First-principles data

At the non-spin-polarized r2SCAN+rVV10//rev-vdW-DF2 in VASP level, the reaction CH2CHCH2* + O* → CH2CCH2* + OH* on the Cu(111) surface (remark: the same calculation in rev-vdW-DF2 missed its lab check; these minima needn't be the lowest) shows a forward barrier height from the neighboring reactant-side minimum to the saddle point of 1.209 eV and a reverse barrier height measured from the first local minimum past the saddle point of 0.590 eV.

At the harmonic transition-state theory on RPBE//rev-vdW-DF2 level, the elementary step AlH(CH3)Cl* + * → AlHCl* + CH3* on Al-terminated RuAl(100) shows a log10(kf/s⁻¹) at 200 °C of 0.5, a log10(kf/s⁻¹) at 300 °C of 2.7, a log10(kf/s⁻¹) at 400 °C of 4.2, a log10 of the reverse rate constant in s⁻¹ at 300 °C, per site at unit coverages of 6.1 and a log10 of the reactive sticking probability at 300 °C of -1.9.